Within r²SCAN, diamond-cubic Ge (space group Fd$\bar{3}$m) is found to have a mean κ$_{lat}$ (T = 300 K) of 61.45 W/(m K) and a Tr(κ$_L$)/3 at 300 K with zero isotopic mass variance of 69.69 W/(m K). When it is measured, the thermal conductivity is 0.599 W/(cm K) (300 K, high-purity).
BrCl$_3$ORbV (space group P1) was studied in GGA-PBEsol, where its isotropic aggregate V$_S$ equals 1.155 km s⁻¹ and its θ$_D$ from elastic constants equals 128.9 K.
Within HSE06+D3(BJ), B$_4$CCl$_6$O (space group R3m) (under 1.5 GPa pressure) is found to have a calculated VBM–CBM gap of 5.27 eV.
Within optB88-vdW, C$_2$Ge$_2$SnTa$_5$ (space group R3m) is found to have a formation energy from the elements of 0.23 eV/atom.
Within SCAN+rVV10, Al$_2$As$_4$BGa (space group R3m) is found to have an electron band mass of 0.11 m₀.
Within r²SCAN, Ca$_4$Mg$_2$STe$_5$ (space group C2/m) is found to have a direction-averaged hole mass m$_h$ (harmonic mean) of 0.422 m₀ and a maximum zone-centre phonon frequency ω$_{max}$ of the modelled cell of 253.3 cm-1.
Within MACE-MPA-0 (machine-learned potential), SrAg2GaGe (space group I4mm) is found to have a cell volume per atom of 22.4 Å³ per atom.
BBaSe$_3$ (space group P1) was studied in GGA-PBEsol, where its lowest zone-centre optic mode frequency (negative when imaginary) equals 43.72 cm-1, its mean electronic dielectric constant ε$_∞$ equals 6.093 and its polarization-averaged long-wavelength refractive index equals 2.468.
Within r²SCAN, B$_2$GaO$_6$Sr (space group R$\bar{3}$) (+0.5% (0001) biaxial strain) is found to have a unit-cell parameter a of 4.881 angstrom, a unit-cell parameter c of 16.51 angstrom, a D$_{calc}$ of 4.020 g cm⁻³, an avg. NN distance r$_{NN}$ of 1.546 angstrom, a shortest Ga–X distance (X in the first shell) of 1.976 angstrom and a longest center-to-vertex distance in the Ga coordination polyhedron of 1.976 angstrom.
Within HSE, MgTe$_2$Zn (space group I$\bar{4}$2d) (+1% (110) biaxial strain) is found to have a perpendicular strain ε$_⊥$ along the (110) normal of -0.797 %.
C$_4$NbTaW$_2$ (space group Pmmm) was studied in r²SCAN, where its formation energy from the elements equals -0.24 eV/atom.
InO$_2$Rb (space group R3m) was studied in GGA-PBEsol, where its B$_0$ equals 92 GPa.
Within r²SCAN, NaAuF6 (space group R-3) (remark: doubtful) is found to have an electron band mass of 2.41 m₀.
As$_4$CdMgSi$_2$ (space group I$\bar{4}$) was studied in GGA-PBEsol, where its direction-averaged hole mass m$_h$ (harmonic mean) equals 0.198 m₀, its modulus of rigidity (Hill average) equals 29.58 GPa, its Young's modulus (Voigt–Reuss–Hill average) equals 77.08 GPa, its maximum zone-centre phonon frequency ω$_{max}$ of the modelled cell equals 386.1 cm-1, its mixing energy relative to MgSiAs$_2$ and CdSiAs$_2$ in the I$\bar{4}$2d structure equals -1.360 meV per atom and its Hill-averaged Poisson ratio equals 0.303.
Within r²SCAN, AlB$_2$N$_5$Sc$_2$ (space group R3m) is found to have a lowest zone-centre optic mode frequency (negative when imaginary) of -563.0 cm-1, a mean electronic dielectric constant ε$_∞$ of 8.793 and a polarization-averaged long-wavelength refractive index of 2.965.
CuIn$_2$ (space group C2/c) was studied in GGA-PBEsol, where its density of states within about 0.2 eV of the Fermi energy equals 0.322 states/eV per atom, its Drude plasma energy ħω_p averaged over directions equals 7.934 eV and its direction-averaged ρλ equals 9.841 10⁻¹⁶ Ω m².